Computed values

| crystal | system | theory | remark | result |
|---|---|---|---|---|
| amorphous HfO<sub>2</sub> (6.7 OH per nm²) after substitution of F for OH at 5.0 per nm² | recoil ejection of HfF from the surface, Hf at z<sub>top</sub> − 4.36 Å (z<sub>top</sub> = highest atom), HfF kicked as one unit along the outward normal with its shared ligands, bonded to the surface via 5 Hf-O and 1 F-Hf, A = 1.19 nm², T = 0 K, 26.71 eV recoil, single trajectory, fragment = kicked atoms + ligands that went with them − any that came off | r²SCAN molecular dynamics | may be off, as the trajectory didn't conserve energy well; a learned potential made the glass | magnetic moment within the departing fragment's atomic spheres at 241.3 fs 0.00 μ_B; magnetic moment within the departing fragment's atomic spheres at 280 fs 0.00 μ_B; magnetic moment within the departing fragment's atomic spheres at 322 fs 0.00 μ_B; magnetic moment within the departing fragment's atomic spheres at 364 fs 0.00 μ_B; magnetic moment within the departing fragment's atomic spheres at 410.5 fs 0.00 μ_B |
| aluminum (111) (clean starting surface, added fluorine coverage 21.8 nm⁻²) | recoil ejection of AlF from the surface, 12.74 eV outward recoil normal to the surface applied to all of AlF including shared ligands, one trajectory, 3 Al-Al, 5 Al-F, 1 F-Al bonds to the surface, Al 1.01 Å below the highest atom, A = 0.83 nm², T = 0 K, fragment tracked as kicked atoms plus retained ligands, lost pieces excluded | r²SCAN molecular dynamics | - | magnetic moment within the departing fragment's atomic spheres at 7.55 fs 0.00 μ_B; magnetic moment within the departing fragment's atomic spheres at 16.08 fs 0.00 μ_B; magnetic moment within the departing fragment's atomic spheres at 25.89 fs 0.00 μ_B; magnetic moment within the departing fragment's atomic spheres at 37.77 fs 0.00 μ_B; magnetic moment within the departing fragment's atomic spheres at 51.24 fs 0.00 μ_B; magnetic moment within the departing fragment's atomic spheres at 67.04 fs 0.00 μ_B |